At the transition-state theory on optB88-vdW//r²SCAN+rVV10 level, the reaction HexSH → C6H13S* + H* (by S-H scission, with the H going to the surface's N; HexSH = hexanethiol) on clean TiN (100) facet (1.16 nm² cell, gas at 10 Pa) (remark: r2SCAN+rVV10 missed its lab check on sticking probabilities; crowded by its periodic images) shows a log10 of the rate constant of the reaction from the adsorbed state in s⁻¹ (250 °C) of 10.6.
At the transition-state theory on optB88-vdW//r²SCAN+rVV10 level, the reaction Ru(tmm)(CO)2* + H2 → RuH(CO)2(tmm·H)* (and then RuC6H8O2 leaves to the gas) on AlN(0001), with NH2 on three in four of the top Al atoms and NH3 on the rest, carrying the product of Ru(tmm)(CO)3 → Ru(tmm)(CO)2* + CO (1.00 nm² cell, gas at 10 Pa) (remark: not checked against measurements; the polar slab has an unscreened field; the precursor's own reaction is doubtful; the saddle may be that of another motion) shows a log10 of the rate constant of the reaction from the adsorbed state in s⁻¹ (250 °C) of 3.5.
According to transition-state theory on rev-vdW-DF2//r²SCAN+rVV10, the reaction MoF6 → MoF5* + F* at a full inhibitor layer of ethanol (bound by EtOH + OH* → C2H5O* + H2O; 3.4 per nm²) on a-SiO2 slab with 4.1 surface OH per nm² (1.45 nm² cell, gas at 10 Pa) (remark: not checked against measurements; one patch of a glass that a learned potential made; the slab has a lower form; with estimated vibrations) has a log10 of the rate constant of the reaction from the adsorbed state in s⁻¹ (400 °C) of 4.8.
At the transition-state theory on rev-vdW-DF2//r²SCAN+rVV10 level, the reaction Mo(C6H6)* + H2 → Mo(H2)* + C6H6 (with the co-reactant's H-H bond parted) on amorphous Si3N4 with 4.3 NH2 and 4.3 NH per nm², carrying the product of Mo(C6H6)2 → Mo(C6H6)* + C6H6 (1.16 nm² cell, gas at 10 Pa) (remark: not checked against measurements; a higher saddle may lie on the way; a lower path may exist; a structure isn't fully relaxed; includes a rearrangement of the surface; its edge-sharing tetrahedra may be unusually reactive; its electronic state is in doubt; one patch of a glass that a learned potential made; the adsorbed molecule has a nearly broken bond; the precursor's own reaction is doubtful; the products lie above the transition state; the saddle may be that of another motion; the slab has a lower form; with estimated vibrations) shows a log10 of the rate constant of the reaction from the adsorbed state in s⁻¹ (250 °C) of -7.2.
At the transition-state theory on rev-vdW-DF2//r²SCAN+rVV10 level, the reaction MoO2Cl2 → MoO2Cl2* (between the inhibitors) at a full inhibitor layer of pyridine (bound by pyridine → C5H4N* + H*; 3.8 per nm²) on clean C54-TiSi2(001) surface (1.57 nm² cell, gas at 10 Pa) (remark: not checked against measurements; a lower path may exist; from a constrained structure, not a true saddle; the adsorbed precursor is ionized, so this holds only at about one per cell; the slab has a lower form; the top may be a constrained point on the way into the layer; with estimated vibrations) shows a log10 of the rate constant of the reaction from the adsorbed state in s⁻¹ (400 °C) of 10.0.
At the transition-state theory on optB88-vdW//r²SCAN+rVV10 level, the reaction Mo(cht)(CO)3 → C10H7MoO3* + H* (by C-H scission; Mo(cht)(CO)3 = tricarbonyl(cycloheptatriene)molybdenum) at a full inhibitor layer of trimethoxy(propyl)silane (bound by Si(nPr)(OMe)3 → SiC5H13O2* + CH2O* + ½ H2; 2.0 per nm²) on clean (110) facet of W (1.48 nm² cell, gas at 10 Pa) (remark: not checked against measurements; an unconfirmed saddle; the inhibitors move aside, over an unknown barrier; with estimated vibrations) shows a log10 of the rate constant of the reaction from the adsorbed state in s⁻¹ (250 °C) of -9.6.
At the transition-state theory on rev-vdW-DF2//r²SCAN+rVV10 level, the reaction [C4H9S]* + Ru(EtCp)(dmpd) → dmpd* + [C4H9S]Ru(EtCp) (Ru(EtCp)(dmpd) = (2,4-dimethylpentadienyl)(ethylcyclopentadienyl)ruthenium) at a full inhibitor layer of butanethiol (bound by BuSH → C4H9S* + ½ H2; 5.7 per nm²) on clean (0001) facet of Ru (1.57 nm² cell, gas at 10 Pa) (remark: not checked against measurements; from a constrained structure, not a true saddle; with estimated vibrations) shows a log10 of the rate constant of the reaction from the adsorbed state in s⁻¹ (250 °C) of -55.9.
According to transition-state theory on optB88-vdW//r²SCAN+rVV10, the reaction AlMe3 → AlMe2* + Me* (AlMe3 = trimethylaluminium) on clean (111) facet of Cu (0.88 nm² cell, gas at 10 Pa) (remark: r2SCAN+rVV10 missed its lab check on sticking probabilities; a lower path may exist) has a log10 of the rate constant of the reaction from the adsorbed state in s⁻¹ (250 °C) of 10.7.
At the transition-state theory on rev-vdW-DF2//r²SCAN+rVV10 level, the reaction HfCl4 → HfCl3* + Cl* at a full inhibitor layer of butanethiol (bound by BuSH + OH* → C4H9S* + H2O; 3.3 per nm²), less one molecule per cell, on a-HfO2 slab with 6.7 surface OH per nm² (1.19 nm² cell, gas at 10 Pa) (remark: not checked against measurements; one patch of a glass that a learned potential made; with estimated vibrations) shows a log10 of the rate constant of the reaction from the adsorbed state in s⁻¹ (250 °C) of 2.2.
At the transition-state theory on HSE06-D3(BJ)//r²SCAN+rVV10 level, the reaction O-H* + HfCl4 → O-HfCl3* + HCl at a full inhibitor layer of ethanol (bound by EtOH + OH* → C2H5O* + H2O; 5.4 per nm²) on a-Al2O3 slab with 7.2 surface OH per nm² (1.11 nm² cell, gas at 10 Pa) (remark: not checked against measurements; one patch of a glass that a learned potential made; the slab has a lower form; with estimated vibrations) shows a log10 of the rate constant of the reaction from the adsorbed state in s⁻¹ (250 °C) of 3.1.
According to transition-state theory on optB88-vdW//r²SCAN+rVV10, the reaction Si-H* + PH2(tBu) → Si-PH(tBu)* + H2 (PH2(tBu) = (tert-butyl)phosphine) on Si(100)-(2×1), with one H on each dimer atom (1.18 nm² cell, gas at 10 Pa) (remark: r2SCAN+rVV10 missed its lab check on sticking probabilities; with estimated vibrations) has a log10 of the rate constant of the reaction from the adsorbed state in s⁻¹ (250 °C) of -5.6.
At the transition-state theory on optB88-vdW//r²SCAN+rVV10 level, the reaction [C4H9S]* + Hf(NMe2)4 → NMe2* + [C4H9S]Hf(NMe2)3 (Hf(NMe2)4 = tetrakis(dimethylamido)hafnium) at a full inhibitor layer of butanethiol (bound by BuSH → C4H9S* + ½ H2; 5.4 per nm²), less one molecule per cell, on bare Pt(111) (1.67 nm² cell, gas at 10 Pa) (remark: not checked against measurements; a surface atom is drawn up, over an unknown barrier; from a constrained structure, not a true saddle; with estimated vibrations) shows a log10 of the rate constant of the reaction from the adsorbed state in s⁻¹ (250 °C) of -18.5.